Simulation summary

MACE-MPA-0+D3(BJ) (machine-learned potential) gives rock-salt scandium nitride (Fm-3m) (uniaxial [001] strain of +1%) an energy relative to the unstrained cell of 1.333 meV/atom and a uniaxial stress, positive in tension of 3.739 GPa.
HSE06 gives CuAu-ordered GaAs$_{0.5}$Sb$_{0.5}$ (P-4m2) a theoretical band gap of 0.49 eV. In experiments on GaAs0.5Sb0.5 (alloy, F-43m), the band gap is 0.81 eV.
SevenNet-l3i5 (machine-learned potential) predicts that CdNi$_3$O$_4$ (C2/m) (shear strain of +0.75% between the [100] and [001] directions) has an energy relative to the unstrained cell of 0.091 meV/atom and a shear stress of 0.385 GPa.
MS2 predicts that Ti$_6$AlSiC$_4$ (P-6m2) ((0001) biaxial strain, ε = +3%) has a density of states within about 0.4 eV of the Fermi level of 0.289 states/eV per atom.
PBE gives Li$_8$Se$_3$O (Pm-3m) a static dielectric constant of 27.4.
PET-OMat-S (machine-learned potential) predicts that HfSnS4 (I41/a) has a shear modulus (Hill average) of 23.60 GPa, a Young's modulus (Hill average) of 64.96 GPa and an energy relative to the R-3m structure of -162.2 meV/atom.
SevenNet-0 (machine-learned potential) predicts that Pb2HfSnO6 (I4mm) (remark: without LO-TO splitting) has a highest zone-center phonon of 760 cm-1.
GFN1-xTB (tight binding) gives W2Mo2S3Se5 (P3m1) (+1.5% biaxial strain in the (0001) plane) a volume of 18.9 Å³/atom.
revPBE gives CrTaN$_2$ (R-3m) a density of states within about 0.2 eV of the Fermi level of 0.499 states/eV per atom, a mean Fermi velocity of 5.119 10⁵ m/s, a spin polarisation near the Fermi level of 5.86 % and a largest spin moment on one atom of 1.839 μB.
PBEsol predicts that HfSi5N8 (I-4) has a static dielectric constant of 14.3.
PBEsol gives CsPbI2Br (P4/mmm) (at 1 GPa) a lattice constant a of 6.176 Å, a lattice constant c of 5.749 Å, a density of 5.102 g/cm³, a mean distance to the nearest neighbour of 3.229 Å, a shortest distance from Pb to its first shell of neighbours of 2.875 Å and a longest distance from Pb to its first shell of neighbours of 3.088 Å.
PBE gives LuTaO$_4$ (lutetium tantalate) (P-4m2) a lattice constant a of 3.564 Å, a lattice constant c of 5.327 Å, a density of 10.30 g/cm³, a mean distance to the nearest neighbour of 2.077 Å, a shortest distance from Lu to its first shell of neighbours of 2.137 Å and a longest distance from Lu to its first shell of neighbours of 2.137 Å. Measurements on LuTaO4 (phase not stated) find a density of 9.75 g/cm³.